Within PBE, Mn3(CO3)2Br2 (space group P-3) is found to have a crystal density of 2.78 g/cm³, a signed distance to the hull of all other phases (positive above) of 104 meV/atom and a cohesive energy E$_{c}$ of 4.95 eV per atom. Within PBE, SiPN$_{3}$ (space group No. 9) is found to have a bulk modulus B$_{0}$ of 138 GPa. PbPtBr6 (space group P42/m) was studied in r2SCAN, where its magnetic moment equals 0.00 μB/atom. K$_{3}$Ag(CN)$_{3}$ (space group No. 2) was studied in PBEsol, where its volume equals 26.8 Å^3/atom. Cu$_{3}$VSe$_{4}$ (space group No. 121) was studied in PBE, where its volume equals 21.3 Å^3/atom. Within optB86b-vdW, H$_{3}$Br$_{3}$O$_{2}$ (space group No. 1) is found to have a crystal density of 2.75 g/cm³ and a signed distance to the hull of all other phases (positive above) of 89 meV/atom. In the lab, UB2 (P6/mmm) shows a formation enthalpy of -164.5 kJ/mol (298 K). UB2 (space group P6/mmm) (no spin) was studied in r2SCAN, where its formation enthalpy equals -0.58 eV per atom. LaNiGe (space group No. 109) was studied in r2SCAN, where its formation enthalpy equals -0.77 eV per atom. CsMgCu3As2 (space group Pnma, No. 62) was studied in a learned potential, which relaxed it where DFT didn't, where its MLIP-relaxed volume equals 20.76 Å^3/atom, its formation energy E$_{f}$ from a purely MLIP-based relaxation equals -0.320 eV per atom and its E$_{hull}$ (ML potential only, no DFT relaxation) equals 63 meV/atom. CsBi$_{2}$O$_{3}$I (space group No. 160) was studied in HSE06, where its theoretical direct band gap equals 4.22 eV. KB$_{2}$O$_{3}$F (space group No. 150) was studied in r2SCAN, where its volume equals 11.5 Å^3/atom. Within r2SCAN, MgAlTa$_{2}$N$_{5}$ (space group No. 8) is found to have a theoretical direct band gap of 1.87 eV.